Relaxed structures from a DFT study of interstitial Li at the Si core of the basal 90° Shockley partial in SiC (P63mc)

They can include metastable forms and reference structures, such as a clean host or a free molecule. Learned potentials proposed many of the starting structures, and made any amorphous part.

The defect in the dipole's cell (C448LiSi448, charge +2, net moment 1 μB), relaxed in r2SCAN:
897
Lattice="19.5527 -20.1928 -1.5565 17.7566 20.1928 1.5522 0 0 12.3107" pbc="T T T"
Si 8.975 -2.385 -0.185
C 8.89 -5.502 -0.063
C 17.58 -17.965 -0.017
Si 19.376 -17.34 -0.011
C 19.455 -15.449 -0.012
Si 15.944 -14.79 -0.014
Si 21.246 -14.824 -0.012
C 15.97 -12.903 -0.013
C 21.283 -12.922 -0.013
Si 14.208 -12.269 -0.013
Si 19.513 -12.288 -0.012
Si 24.853 -12.314 -0.02
C 14.204 -10.399 -0.013
C 19.52 -10.396 -0.011
C 24.865 -10.4 -0.014
Si 12.43 -9.785 -0.015
Si 17.742 -9.764 -0.011
Si 23.082 -9.761 -0.012
Si 28.433 -9.768 -0.016
C 12.411 -7.914 -0.019
C 17.719 -7.872 -0.01
C 23.073 -7.848 -0.008
C 28.442 -7.833 -0.009
Si 8.883 -7.35 -0.035
Si 14.17 -7.28 -0.012
Si 19.487 -7.243 -0.008
Si 24.853 -7.21 -0.007
Si 30.236 -7.216 -0.017
C 14.13 -5.404 -0.008
C 19.434 -5.351 -0.006
C 24.823 -5.293 -0.001
C 30.264 -5.288 -0.02
Si 10.644 -4.885 -0.019
Si 5.41 -4.811 -0.022
Si 15.873 -4.747 -0.005
Si 21.196 -4.711 -0.006
Si 32.098 -4.715 -0.011
Si 26.609 -4.643 0.034
C 10.654 -3.055 -0.009
C 5.492 -2.925 -0.019
C 15.774 -2.856 0.003
C 21.083 -2.812 -0.006
C 32.208 -2.806 -0.017
Si 13.987 -2.253 0.005
Si 3.792 -2.237 0.01
Si 19.259 -2.199 -0.002
Si 30.463 -2.184 -0.012
Si 24.618 -2.125 0.021
C 13.787 -0.365 0.029
C 19.055 -0.313 0.002
C 36.009 -0.304 -0.01
C 26.544 -2.701 0.092
C 4.055 -0.345 0.07
Si 5.935 0.243 0.122
Si 11.991 0.23 0.072
Si 27.077 0.61 0.418
Si 9.406 0.205 1.202
C 8.073 -3.027 1.362
Si 25.024 0.548 1.427
C 8.969 2.096 1.413
C 20.232 -17.98 1.531
C 22.12 -15.466 1.528
C 16.806 -15.431 1.524
Si 23.921 -14.853 1.521
Si 18.588 -14.806 1.525
C 13.326 -12.88 1.526
C 18.623 -12.912 1.526
C 23.953 -12.94 1.521
Si 16.858 -12.278 1.525
Si 22.179 -12.298 1.525
C 11.549 -10.407 1.525
C 16.859 -10.397 1.526
C 22.19 -10.396 1.527
C 27.54 -10.41 1.523
Si 9.773 -9.802 1.523
Si 15.085 -9.773 1.526
Si 20.407 -9.764 1.528
Si 25.76 -9.761 1.525
C 9.765 -7.94 1.511
C 15.062 -7.892 1.525
C 20.39 -7.863 1.53
C 25.761 -7.835 1.53
Si 11.529 -7.321 1.526
Si 16.823 -7.255 1.529
Si 22.164 -7.231 1.531
Si 27.548 -7.2 1.535
C 6.257 -5.455 1.515
C 11.509 -5.462 1.529
C 16.772 -5.37 1.533
C 22.115 -5.333 1.534
C 27.556 -5.272 1.547
Si 8.03 -4.875 1.457
Si 13.241 -4.785 1.53
Si 18.524 -4.727 1.534
Si 23.885 -4.686 1.537
Si 29.385 -4.672 1.536
C 2.89 -2.871 1.541
C 13.168 -2.895 1.542
C 18.413 -2.832 1.538
C 23.768 -2.787 1.543
C 29.46 -2.763 1.531
Si 6.374 -2.357 1.526
Si 11.396 -2.309 1.526
Si 16.608 -2.216 1.544
Si 21.927 -2.178 1.539
Si 33.14 -2.178 1.536
C 1.344 -0.317 1.549
C 21.689 -0.293 1.538
C 33.362 -0.283 1.497
Si 19.886 0.33 1.545
Si 35.171 0.339 1.522
Si 29.954 0.417 1.531
C 3.354 2.194 1.55
C 19.724 2.221 1.545
Si 5.184 2.796 1.543
Si 10.753 2.757 1.516
Si 16.152 2.823 1.548
Si 21.461 2.87 1.543
Si 31.868 2.904 1.539
C 5.249 4.697 1.535
C 10.689 4.66 1.531
C 16.069 4.713 1.544
C 21.396 4.751 1.547
C 31.922 4.783 1.539
Si 7.057 5.306 1.508
Si 12.47 5.315 1.54
Si 17.836 5.357 1.545
Si 28.426 5.47 1.545
C 7.078 7.229 1.527
C 12.444 7.227 1.541
C 17.799 7.251 1.544
C 23.119 7.286 1.547
C 28.426 7.327 1.54
Si 10.655 7.851 1.538
Si 16.013 7.869 1.544
Si 21.34 7.891 1.545
Si 26.65 7.924 1.547
C 10.659 9.772 1.542
C 16.008 9.764 1.544
C 21.329 9.767 1.543
C 26.644 9.78 1.537
Si 14.231 10.399 1.544
Si 19.558 10.397 1.544
Si 24.866 10.388 1.54
C 14.252 12.308 1.546
C 19.572 12.287 1.544
C 24.866 12.252 1.535
Si 16.043 12.927 1.546
Si 21.348 12.9 1.542
C 16.098 14.823 1.548
C 21.39 14.781 1.543
Si 17.897 15.449 1.549
Si 16.264 17.993 1.55
Si 27.645 -2.125 1.617
C 11.156 -0.42 1.593
C 16.395 -0.33 1.562
Si 3.155 0.303 1.566
Si 14.57 0.286 1.586
C 14.383 2.178 1.552
C 30.086 2.294 1.551
C 24.9 2.399 1.558
Si 26.649 3.021 1.606
C 26.661 4.861 1.573
Si 23.142 5.412 1.552
C 18.007 17.346 1.554
C 28.153 -0.238 1.686
C 6.746 -0.522 1.757
C 8.278 -0.526 2.471
Si 8.809 -2.356 2.905
Si 8.882 -7.336 3.045
C 8.879 -5.478 3.02
Si 10.618 -4.829 3.049
Si 24.672 -2.128 3.047
C 30.82 -0.251 3.01
C 24.399 -0.242 3.012
Si 32.573 0.365 3.049
Si 7.943 2.718 2.971
C 7.955 4.642 3.026
C 17.574 -17.964 3.063
Si 19.371 -17.339 3.067
C 19.452 -15.448 3.065
Si 15.953 -14.777 3.064
Si 21.243 -14.823 3.065
C 15.976 -12.896 3.065
C 21.282 -12.921 3.064
Si 14.21 -12.271 3.066
Si 19.512 -12.288 3.065
Si 24.855 -12.316 3.058
C 14.206 -10.402 3.065
C 19.519 -10.396 3.067
C 24.866 -10.401 3.064
Si 12.432 -9.79 3.063
Si 17.741 -9.766 3.066
Si 23.083 -9.761 3.066
Si 28.433 -9.767 3.065
C 12.418 -7.924 3.059
C 17.719 -7.874 3.068
C 23.075 -7.847 3.069
C 28.442 -7.834 3.074
Si 14.172 -7.281 3.063
Si 19.487 -7.243 3.069
Si 24.856 -7.209 3.069
Si 30.236 -7.215 3.077
C 14.133 -5.405 3.065
C 19.433 -5.352 3.073
C 24.829 -5.292 3.071
C 30.263 -5.291 3.085
Si 5.411 -4.817 3.065
Si 15.872 -4.746 3.072
Si 21.195 -4.712 3.073
Si 32.092 -4.704 3.075
Si 26.617 -4.639 3.076
C 5.497 -2.939 3.072
C 10.576 -2.935 3.057
C 15.77 -2.852 3.08
C 21.08 -2.816 3.078
C 32.184 -2.803 3.076
C 26.567 -2.696 3.078
Si 3.788 -2.247 3.08
Si 13.978 -2.247 3.087
Si 19.259 -2.201 3.079
Si 30.419 -2.119 3.073
C 13.7 -0.365 3.142
C 3.973 -0.349 3.109
C 19.054 -0.315 3.082
C 36.001 -0.302 3.073
Si 5.768 0.241 3.145
Si 0.509 0.322 3.092
Si 17.246 0.313 3.091
Si 22.541 0.364 3.056
C 6.069 2.131 3.067
C 11.663 2.121 3.087
C 17.072 2.205 3.085
C 22.351 2.248 3.086
C 32.711 2.256 3.071
C 27.526 2.378 3.136
Si 2.491 2.831 3.091
Si 13.453 2.783 3.091
Si 18.822 2.846 3.083
Si 24.058 2.944 3.104
Si 34.492 2.875 3.073
Si 29.279 3.011 3.085
C 13.378 4.681 3.082
C 18.742 4.731 3.084
C 24.029 4.808 3.104
C 29.3 4.855 3.077
Si 9.759 5.277 3.065
Si 15.156 5.335 3.084
Si 20.498 5.377 3.085
Si 31.073 5.444 3.078
Si 25.778 5.46 3.107
C 9.759 7.208 3.075
C 15.123 7.239 3.083
C 20.464 7.263 3.084
C 25.769 7.318 3.091
Si 7.978 7.859 3.069
Si 13.333 7.858 3.082
Si 18.682 7.88 3.083
Si 23.992 7.91 3.086
Si 29.312 7.927 3.08
C 13.333 9.767 3.084
C 18.673 9.766 3.083
C 23.983 9.773 3.08
Si 11.554 10.414 3.082
Si 16.899 10.398 3.083
Si 22.21 10.394 3.081
C 11.569 12.342 3.086
C 16.919 12.297 3.085
C 22.217 12.272 3.08
Si 13.371 12.942 3.086
Si 18.701 12.918 3.084
Si 23.99 12.871 3.073
C 13.416 14.845 3.089
C 18.755 14.808 3.087
Si 20.542 15.428 3.084
Si 15.23 15.462 3.088
C 15.338 17.363 3.09
Si 18.915 17.979 3.094
Si 11.82 0.22 3.188
Si 27.881 0.57 3.414
Si 8.341 0.214 4.293
C 8.059 -3.006 4.496
Si 29.978 0.548 4.464
C 8.797 2.082 4.503
C 20.231 -17.978 4.605
Si 22.041 -17.359 4.609
C 22.119 -15.464 4.602
C 16.804 -15.433 4.603
Si 23.921 -14.851 4.596
Si 18.587 -14.807 4.605
C 13.323 -12.886 4.605
C 18.622 -12.913 4.605
C 23.953 -12.939 4.597
Si 16.858 -12.278 4.605
Si 22.179 -12.297 4.602
C 11.55 -10.408 4.602
C 16.859 -10.396 4.606
C 22.19 -10.395 4.604
C 27.539 -10.411 4.6
Si 9.773 -9.803 4.598
Si 15.084 -9.771 4.604
Si 20.408 -9.763 4.605
Si 25.76 -9.761 4.603
C 9.766 -7.943 4.584
C 15.061 -7.889 4.604
C 20.392 -7.86 4.607
C 25.76 -7.833 4.608
Si 11.528 -7.319 4.589
Si 16.822 -7.255 4.607
Si 22.167 -7.228 4.608
Si 27.543 -7.191 4.613
C 6.258 -5.461 4.597
C 11.507 -5.456 4.582
C 16.77 -5.371 4.61
C 22.124 -5.326 4.61
C 27.534 -5.249 4.624
Si 8.021 -4.866 4.556
Si 13.247 -4.796 4.604
Si 18.522 -4.728 4.612
Si 23.899 -4.678 4.609
Si 29.339 -4.616 4.609
C 2.893 -2.865 4.621
C 13.182 -2.917 4.614
C 18.41 -2.834 4.616
C 23.812 -2.767 4.605
C 29.334 -2.632 4.602
Si 11.415 -2.363 4.627
Si 6.378 -2.298 4.608
Si 16.608 -2.217 4.619
Si 21.947 -2.18 4.609
Si 33.132 -2.176 4.609
C 1.361 -0.317 4.639
C 16.407 -0.331 4.627
C 21.715 -0.295 4.597
C 33.357 -0.282 4.603
Si 14.594 0.288 4.642
Si 19.892 0.331 4.613
Si 35.165 0.34 4.615
Si 25.12 0.398 4.587
C 3.369 2.189 4.633
C 14.399 2.181 4.625
C 19.723 2.22 4.623
C 24.961 2.287 4.629
C 30.14 2.394 4.612
Si 10.683 2.684 4.599
Si 5.205 2.782 4.627
Si 16.16 2.826 4.623
Si 21.459 2.871 4.621
Si 31.897 2.944 4.611
C 10.655 4.62 4.611
C 5.256 4.687 4.615
C 16.073 4.714 4.622
C 21.395 4.751 4.625
C 26.664 4.837 4.644
C 31.94 4.811 4.615
Si 7.065 5.292 4.588
Si 12.452 5.295 4.617
Si 17.838 5.358 4.622
Si 23.137 5.422 4.63
Si 28.427 5.459 4.625
C 7.08 7.221 4.604
C 12.436 7.215 4.619
C 17.8 7.252 4.622
C 23.116 7.291 4.627
C 28.426 7.32 4.62
Si 10.653 7.851 4.615
Si 16.014 7.87 4.621
Si 21.338 7.894 4.623
Si 26.651 7.923 4.625
C 10.658 9.772 4.619
C 16.008 9.765 4.622
C 21.328 9.768 4.621
C 26.644 9.778 4.616
Si 14.231 10.401 4.622
Si 19.557 10.398 4.622
Si 24.868 10.389 4.617
C 14.252 12.31 4.625
C 19.572 12.287 4.622
C 24.867 12.257 4.612
Si 16.043 12.928 4.624
Si 21.347 12.899 4.62
C 16.097 14.824 4.627
C 21.389 14.779 4.621
Si 17.896 15.45 4.627
C 18.007 17.349 4.633
Si 16.261 17.994 4.631
Si 27.388 -2.083 4.664
C 6.595 -0.402 4.687
Si 3.183 0.298 4.666
Si 26.666 2.987 4.659
C 11.025 -0.533 4.837
C 26.892 -0.24 4.761
C 9.484 -0.554 5.513
Si 8.975 -2.385 5.97
C 17.579 -17.964 6.137
Si 19.375 -17.34 6.144
C 19.455 -15.449 6.143
Si 15.943 -14.789 6.141
Si 21.246 -14.824 6.143
C 15.97 -12.903 6.143
C 21.283 -12.922 6.142
Si 14.208 -12.269 6.142
Si 19.513 -12.288 6.142
Si 24.853 -12.314 6.135
C 14.204 -10.399 6.142
C 19.52 -10.396 6.144
C 24.865 -10.4 6.141
Si 12.429 -9.785 6.141
Si 17.742 -9.764 6.144
Si 23.083 -9.761 6.143
Si 28.433 -9.768 6.14
C 12.411 -7.914 6.136
C 17.719 -7.872 6.145
C 23.075 -7.847 6.147
C 28.442 -7.834 6.146
Si 8.883 -7.349 6.12
Si 14.17 -7.28 6.143
Si 19.487 -7.243 6.146
Si 24.855 -7.209 6.147
Si 30.234 -7.211 6.14
C 8.89 -5.502 6.092
C 14.129 -5.404 6.147
C 19.435 -5.352 6.149
C 30.258 -5.285 6.137
Si 10.644 -4.885 6.136
Si 5.41 -4.811 6.134
Si 15.872 -4.748 6.15
Si 21.196 -4.712 6.148
Si 32.082 -4.692 6.144
C 10.653 -3.055 6.147
C 5.492 -2.925 6.136
C 21.084 -2.813 6.147
C 32.157 -2.781 6.138
Si 30.373 -2.111 6.124
C 24.292 -0.262 6.122
C 36.012 -0.304 6.146
C 30.625 -0.214 6.071
Si 22.497 0.364 6.146
Si 32.504 0.378 6.12
C 11.69 2.122 6.143
Si 7.954 2.722 6.09
Si 24.07 2.938 6.15
C 7.958 4.645 6.125
Si 9.76 5.281 6.145
Si 7.978 7.859 6.147
C 24.828 -5.29 6.153
Si 26.616 -4.636 6.181
C 15.773 -2.857 6.158
C 26.565 -2.694 6.235
Si 13.987 -2.253 6.16
Si 3.793 -2.238 6.165
Si 19.26 -2.2 6.153
Si 24.653 -2.14 6.17
C 13.785 -0.366 6.184
C 4.056 -0.345 6.225
C 19.059 -0.314 6.158
Si 11.99 0.229 6.227
Si 0.504 0.323 6.165
Si 17.238 0.312 6.169
C 6.1 2.14 6.183
C 17.069 2.204 6.165
C 22.355 2.248 6.159
C 32.696 2.259 6.15
C 27.518 2.358 6.213
Si 13.464 2.795 6.154
Si 18.822 2.844 6.163
Si 34.487 2.872 6.154
Si 29.28 2.967 6.163
C 13.383 4.688 6.157
C 18.742 4.729 6.162
C 24.033 4.798 6.163
C 29.293 4.827 6.163
Si 15.159 5.339 6.158
Si 20.497 5.376 6.163
Si 25.784 5.448 6.178
Si 31.068 5.434 6.155
C 9.759 7.21 6.153
C 15.124 7.24 6.159
C 20.464 7.262 6.162
C 25.771 7.31 6.166
Si 13.334 7.858 6.157
Si 18.682 7.88 6.161
Si 23.994 7.908 6.164
Si 29.312 7.927 6.157
C 13.334 9.765 6.159
C 18.673 9.765 6.161
C 23.984 9.771 6.157
Si 11.556 10.41 6.16
Si 16.899 10.398 6.161
Si 22.211 10.392 6.159
C 11.574 12.332 6.164
C 16.919 12.298 6.163
C 22.218 12.27 6.158
Si 13.371 12.945 6.165
Si 18.702 12.918 6.162
Si 23.991 12.868 6.153
C 13.417 14.848 6.169
C 18.755 14.809 6.164
Si 20.542 15.43 6.163
Si 15.229 15.464 6.166
C 15.334 17.364 6.169
Si 18.918 17.98 6.174
Si 5.935 0.244 6.278
Si 27.235 0.558 6.438
Si 9.406 0.205 7.357
C 8.073 -3.027 7.518
Si 8.03 -4.875 7.612
C 33.361 -0.28 7.646
Si 25.024 0.537 7.616
C 8.969 2.096 7.568
C 20.232 -17.98 7.686
C 22.12 -15.466 7.683
C 16.806 -15.431 7.68
Si 23.921 -14.853 7.676
Si 18.588 -14.806 7.68
C 13.326 -12.879 7.681
C 18.623 -12.912 7.681
C 23.953 -12.94 7.676
Si 16.858 -12.278 7.68
Si 22.179 -12.298 7.68
C 11.549 -10.408 7.68
C 16.859 -10.397 7.681
C 22.19 -10.396 7.682
C 27.54 -10.41 7.678
Si 9.773 -9.802 7.678
Si 15.085 -9.773 7.681
Si 20.407 -9.764 7.683
Si 25.76 -9.762 7.68
C 9.765 -7.941 7.666
C 15.062 -7.892 7.681
C 20.389 -7.863 7.685
C 25.761 -7.835 7.685
Si 11.529 -7.321 7.681
Si 16.823 -7.256 7.684
Si 22.163 -7.232 7.686
Si 27.548 -7.201 7.689
C 6.257 -5.455 7.671
C 11.509 -5.462 7.684
C 16.771 -5.371 7.688
C 22.116 -5.334 7.688
C 27.554 -5.273 7.7
Si 13.241 -4.785 7.685
Si 18.523 -4.728 7.689
Si 23.885 -4.689 7.688
Si 29.38 -4.661 7.689
C 2.89 -2.871 7.696
C 13.168 -2.895 7.698
C 18.412 -2.833 7.692
C 23.77 -2.787 7.687
C 29.44 -2.749 7.691
Si 6.374 -2.357 7.681
Si 11.396 -2.309 7.682
Si 16.606 -2.217 7.698
Si 21.93 -2.183 7.689
Si 33.121 -2.174 7.678
Si 27.64 -2.115 7.744
C 11.156 -0.42 7.748
C 1.346 -0.317 7.704
C 16.393 -0.331 7.716
C 21.704 -0.295 7.69
Si 3.156 0.303 7.722
Si 14.568 0.286 7.74
Si 19.889 0.33 7.698
Si 35.17 0.339 7.674
Si 29.922 0.423 7.655
C 3.354 2.194 7.705
C 14.383 2.178 7.707
C 19.728 2.221 7.7
C 30.078 2.3 7.705
C 24.93 2.368 7.713
Si 5.184 2.796 7.699
Si 10.753 2.757 7.671
Si 16.152 2.823 7.703
Si 21.465 2.872 7.7
Si 31.866 2.905 7.693
C 5.249 4.697 7.69
C 10.688 4.66 7.687
C 16.068 4.713 7.699
C 21.397 4.75 7.702
C 26.669 4.84 7.726
C 31.92 4.784 7.695
Si 7.057 5.306 7.664
Si 12.469 5.315 7.696
Si 17.836 5.357 7.7
Si 23.144 5.407 7.707
Si 28.428 5.468 7.7
C 7.078 7.229 7.682
C 12.444 7.226 7.697
C 17.798 7.251 7.7
C 23.12 7.282 7.703
C 28.426 7.325 7.696
Si 10.655 7.851 7.694
Si 16.012 7.87 7.699
Si 21.34 7.89 7.7
Si 26.651 7.923 7.701
C 10.658 9.772 7.698
C 16.007 9.765 7.7
C 21.33 9.765 7.698
C 26.644 9.779 7.693
Si 14.23 10.4 7.7
Si 19.558 10.397 7.699
Si 24.867 10.387 7.695
C 14.252 12.309 7.703
C 19.573 12.287 7.7
C 24.866 12.252 7.69
Si 16.043 12.928 7.702
Si 21.349 12.9 7.697
C 16.096 14.824 7.704
C 21.391 14.781 7.698
Si 17.895 15.449 7.704
C 18.006 17.346 7.71
Si 16.261 17.994 7.706
Si 26.678 2.995 7.762
C 6.746 -0.522 7.913
C 28.083 -0.236 7.878
C 8.278 -0.526 8.627
Si 8.809 -2.356 9.061
C 30.809 -0.243 9.134
Si 7.943 2.718 9.127
C 17.575 -17.963 9.217
Si 19.372 -17.339 9.222
C 19.452 -15.448 9.22
Si 15.955 -14.775 9.22
Si 21.244 -14.823 9.22
C 15.977 -12.894 9.221
C 21.282 -12.921 9.219
Si 14.21 -12.271 9.222
Si 19.512 -12.288 9.221
Si 24.855 -12.316 9.213
C 14.207 -10.402 9.221
C 19.519 -10.396 9.222
C 24.866 -10.401 9.219
Si 12.432 -9.79 9.219
Si 17.741 -9.766 9.222
Si 23.083 -9.762 9.221
Si 28.433 -9.767 9.22
C 12.418 -7.924 9.214
C 17.718 -7.874 9.223
C 23.073 -7.849 9.224
C 28.441 -7.832 9.229
Si 8.882 -7.337 9.2
Si 14.172 -7.281 9.218
Si 19.486 -7.244 9.224
Si 24.853 -7.213 9.224
Si 30.234 -7.211 9.232
C 8.879 -5.478 9.175
C 14.133 -5.405 9.22
C 19.433 -5.353 9.228
C 24.824 -5.298 9.226
C 30.259 -5.282 9.241
Si 5.411 -4.817 9.22
Si 10.618 -4.829 9.205
Si 15.872 -4.746 9.227
Si 21.194 -4.714 9.227
Si 26.61 -4.652 9.223
Si 32.089 -4.7 9.229
C 5.497 -2.939 9.228
C 10.576 -2.935 9.212
C 15.77 -2.852 9.235
C 21.079 -2.818 9.228
C 32.177 -2.798 9.234
C 26.541 -2.71 9.204
Si 3.788 -2.247 9.235
Si 13.978 -2.247 9.242
Si 19.257 -2.201 9.232
Si 24.655 -2.141 9.199
Si 30.41 -2.114 9.22
C 19.049 -0.316 9.23
C 36.001 -0.302 9.226
C 24.411 -0.25 9.178
Si 0.51 0.322 9.246
Si 17.243 0.312 9.243
Si 22.53 0.365 9.218
Si 32.575 0.369 9.188
C 6.069 2.131 9.222
C 11.663 2.121 9.242
C 17.071 2.205 9.239
C 22.358 2.247 9.24
C 32.709 2.259 9.226
Si 2.491 2.831 9.246
Si 13.452 2.783 9.246
Si 18.821 2.846 9.237
Si 34.493 2.876 9.227
Si 29.282 3.019 9.243
C 7.955 4.642 9.181
C 13.378 4.681 9.237
C 18.742 4.731 9.237
C 29.3 4.859 9.235
Si 9.759 5.277 9.221
Si 15.156 5.336 9.239
Si 20.497 5.378 9.239
Si 31.075 5.446 9.234
C 9.759 7.208 9.231
C 15.122 7.239 9.238
C 20.464 7.263 9.238
C 25.771 7.312 9.243
Si 7.978 7.859 9.225
Si 13.333 7.859 9.238
Si 18.682 7.88 9.238
Si 23.993 7.909 9.24
Si 29.311 7.926 9.236
C 13.332 9.767 9.239
C 18.673 9.765 9.238
C 23.984 9.771 9.235
Si 11.554 10.416 9.237
Si 16.899 10.399 9.238
Si 22.211 10.393 9.236
C 11.568 12.345 9.241
C 16.92 12.297 9.24
C 22.218 12.271 9.236
Si 13.368 12.948 9.24
Si 18.702 12.918 9.239
Si 23.991 12.871 9.229
C 18.755 14.808 9.241
C 13.41 14.854 9.241
Si 20.542 15.428 9.239
Si 15.225 15.465 9.242
C 15.327 17.366 9.242
Si 18.916 17.979 9.248
C 13.7 -0.365 9.297
C 3.974 -0.349 9.264
Si 5.768 0.241 9.301
Si 11.82 0.22 9.343
C 27.535 2.375 9.313
Si 24.07 2.933 9.269
C 24.034 4.797 9.254
Si 25.782 5.452 9.26
Si 27.872 0.571 9.619
Si 8.341 0.214 10.448
Si 30.038 0.584 10.586
C 9.766 -7.943 10.739
Si 11.528 -7.319 10.744
C 11.507 -5.456 10.737
Si 8.021 -4.866 10.711
C 8.058 -3.006 10.651
C 21.689 -0.296 10.743
C 33.355 -0.283 10.75
C 8.797 2.082 10.658
Si 7.065 5.292 10.743
C 20.231 -17.978 10.76
Si 22.041 -17.359 10.764
C 22.119 -15.464 10.758
C 16.805 -15.433 10.759
Si 23.921 -14.851 10.751
Si 18.588 -14.807 10.761
C 13.322 -12.886 10.76
C 18.623 -12.913 10.76
C 23.953 -12.939 10.752
Si 16.859 -12.278 10.761
Si 22.178 -12.298 10.757
C 11.55 -10.407 10.757
C 16.859 -10.396 10.761
C 22.19 -10.396 10.76
C 27.539 -10.411 10.755
Si 9.773 -9.803 10.753
Si 15.085 -9.771 10.76
Si 20.408 -9.763 10.761
Si 25.76 -9.761 10.759
C 15.061 -7.889 10.759
C 20.391 -7.861 10.763
C 25.759 -7.833 10.764
Si 16.822 -7.255 10.762
Si 22.166 -7.229 10.764
Si 27.542 -7.191 10.768
C 6.258 -5.461 10.752
C 16.771 -5.37 10.765
C 22.122 -5.328 10.766
C 27.53 -5.245 10.78
Si 13.247 -4.796 10.759
Si 18.523 -4.727 10.767
Si 23.895 -4.682 10.765
Si 29.335 -4.618 10.768
C 2.893 -2.865 10.776
C 13.182 -2.917 10.77
C 18.411 -2.834 10.771
C 23.803 -2.772 10.759
C 29.335 -2.617 10.775
Si 11.415 -2.363 10.782
Si 6.378 -2.298 10.764
Si 16.608 -2.217 10.774
Si 21.937 -2.179 10.762
Si 33.146 -2.177 10.752
Si 27.289 -2.133 10.791
C 6.595 -0.402 10.843
C 1.36 -0.317 10.794
C 16.407 -0.331 10.781
Si 3.183 0.298 10.821
Si 14.594 0.288 10.797
Si 19.881 0.33 10.762
Si 35.167 0.34 10.765
Si 25.105 0.39 10.776
C 3.368 2.189 10.788
C 14.399 2.181 10.78
C 19.72 2.22 10.774
C 24.959 2.283 10.796
C 30.148 2.409 10.771
Si 10.684 2.684 10.755
Si 5.204 2.781 10.782
Si 16.159 2.826 10.778
Si 21.456 2.871 10.777
Si 26.662 2.991 10.832
Si 31.907 2.952 10.769
C 10.655 4.62 10.766
C 5.256 4.687 10.77
C 16.073 4.714 10.776
C 21.394 4.752 10.777
C 26.661 4.84 10.801
C 31.943 4.815 10.771
Si 12.452 5.295 10.773
Si 17.838 5.358 10.777
Si 23.137 5.421 10.782
Si 28.426 5.459 10.785
C 7.08 7.221 10.76
C 12.436 7.216 10.774
C 17.8 7.252 10.777
C 23.116 7.291 10.778
C 28.426 7.32 10.777
Si 10.653 7.851 10.77
Si 16.014 7.87 10.776
Si 21.338 7.894 10.777
Si 26.651 7.922 10.78
C 10.658 9.772 10.774
C 16.008 9.765 10.777
C 21.328 9.768 10.776
C 26.643 9.777 10.77
Si 14.231 10.402 10.776
Si 19.557 10.398 10.777
Si 24.868 10.389 10.772
C 14.252 12.311 10.777
C 19.572 12.287 10.778
C 24.867 12.257 10.767
Si 16.043 12.928 10.778
Si 21.347 12.899 10.775
C 16.097 14.824 10.779
C 21.39 14.779 10.776
Si 17.896 15.45 10.78
C 18.006 17.349 10.785
Si 16.261 17.994 10.78
C 11.026 -0.533 10.992
C 26.893 -0.244 10.975
C 9.484 -0.553 11.668
Li 28.721 -0.771 11.956
C 30.656 -0.229 12.225
Si 7.954 2.722 12.246
C 24.223 -0.265 12.271
Si 0.504 0.324 12.32
Si 17.237 0.312 12.324
Si 22.474 0.353 12.292
Si 32.519 0.376 12.275
C 6.1 2.14 12.338
C 11.69 2.122 12.298
C 17.068 2.204 12.32
C 22.342 2.246 12.311
C 32.7 2.258 12.306
Si 13.465 2.795 12.31
Si 18.821 2.843 12.317
Si 24.054 2.945 12.314
Si 34.49 2.872 12.31
Si 29.267 2.96 12.33
C 7.958 4.645 12.281
C 13.383 4.688 12.312
C 18.741 4.729 12.316
C 24.027 4.807 12.314
C 29.292 4.823 12.321
Si 9.76 5.281 12.3
Si 15.159 5.339 12.313
Si 20.497 5.376 12.318
Si 31.066 5.434 12.313
Si 25.778 5.455 12.334
C 9.759 7.21 12.308
C 15.125 7.24 12.314
C 20.464 7.263 12.317
C 25.769 7.315 12.321
Si 7.978 7.859 12.302
Si 13.334 7.858 12.312
Si 18.682 7.88 12.316
Si 23.992 7.91 12.318
Si 29.312 7.928 12.313
C 13.334 9.765 12.314
C 18.673 9.765 12.316
C 23.983 9.772 12.312
Si 11.556 10.41 12.314
Si 16.899 10.398 12.316
Si 22.21 10.393 12.314
C 11.575 12.332 12.318
C 16.919 12.298 12.317
C 22.217 12.271 12.313
Si 13.373 12.941 12.317
Si 18.702 12.918 12.317
Si 23.991 12.868 12.308
C 13.421 14.844 12.318
C 18.755 14.809 12.319
Si 20.542 15.431 12.318
Si 15.232 15.462 12.319
C 15.341 17.363 12.32
Si 18.917 17.98 12.328
C 27.503 2.377 12.385
